DFT results

rhombohedral Mo3GaO6 in R-3m | r2SCAN meta-GGA | theoretical density 5.84 g/cm3 | ΔE vs. competing phases 267 meV per atom | atomisation energy per atom 5.36 eV/atom | density of states at the Fermi level 0.27 per eV per atom
titanium dioxide(H) | r2SCAN meta-GGA | theoretical density 3.45 g/cm3 | ΔE vs. competing phases 65 meV per atom | atomisation energy per atom 6.72 eV/atom; vs observed: density 3.46 g/cm³ (hollandite TiO2(H)); TiO2 (phase not stated): cohesive energy 6.45 eV per atom (heats of formation)
orthorhombic HfSi3 in Pmma | r2SCAN meta-GGA | theoretical density 5.90 g/cm3 | ΔE vs. competing phases 147 meV per atom | atomisation energy per atom 5.37 eV/atom | density of states at the Fermi level 0.34 per eV per atom
trigonal HfCa2H8 in P-3m1 | r2SCAN meta-GGA | theoretical density 4.53 g/cm3 | ΔE vs. competing phases 147 meV per atom | atomisation energy per atom 3.07 eV/atom | density of states at the Fermi level 0.03 per eV per atom
K3Mg3Mn2Zn7P9 in P3m1 | r2SCAN meta-GGA | theoretical density 3.46 g/cm3 | ΔE vs. competing phases 11 meV per atom | atomisation energy per atom 2.85 eV/atom
triclinic SnAlCuF7 in P1 | r2SCAN+rVV10 | theoretical density 4.70 g/cm3 | ΔE vs. competing phases 74 meV per atom | atomisation energy per atom 4.59 eV/atom
trigonal MgSb2SiTe6 in P-3 | r2SCAN+rVV10 | theoretical density 5.53 g/cm3 | ΔE vs. competing phases 35 meV per atom | atomisation energy per atom 3.00 eV/atom
monoclinic GaCuO3 in C2/m | r2SCAN meta-GGA | theoretical density 5.83 g/cm3 | ΔE vs. competing phases 80 meV per atom | atomisation energy per atom 4.33 eV/atom
tetragonal PtLa2O5 in P42/m | r2SCAN meta-GGA | theoretical density 7.41 g/cm3 | ΔE vs. competing phases 46 meV per atom | atomisation energy per atom 6.04 eV/atom
triclinic Cs14Te3P4O16 in P1 | r2SCAN meta-GGA | theoretical density 4.59 g/cm3 | ΔE vs. competing phases 30 meV per atom
MoSeF7 in P21/c | r2SCAN+U+rVV10 | theoretical density 3.89 g/cm3 | ΔE vs. competing phases 40 meV per atom | density of states at the Fermi level 0.04 per eV per atom
monoclinic RuZrCu2O6 in P21 | r2SCAN meta-GGA | theoretical density 6.19 g/cm3 | ΔE vs. competing phases 125 meV per atom | atomisation energy per atom 5.35 eV/atom
monoclinic Zn6Mn4Mg2K3P9 in C2/m | r2SCAN meta-GGA | theoretical density 3.55 g/cm3 | ΔE vs. competing phases 84 meV per atom | atomisation energy per atom 2.91 eV/atom
orthorhombic Ir2B in Pmmn, nonmagnetic calculation | r2SCAN+rVV10 | theoretical density 17.80 g/cm3 | atomisation energy per atom 7.35 eV/atom | density of states at the Fermi level 0.44 per eV per atom
monoclinic WIn4O5 in P21/c | r2SCAN+rVV10 | theoretical density 7.14 g/cm3 | ΔE vs. competing phases 50 meV per atom | atomisation energy per atom 4.87 eV/atom | density of states at the Fermi level 0.12 per eV per atom
orthorhombic Mn2NiLaN3 in P212121 | r2SCAN meta-GGA | theoretical density 6.35 g/cm3 | ΔE vs. competing phases 68 meV per atom | atomisation energy per atom 4.96 eV/atom | density of states at the Fermi level 0.13 per eV per atom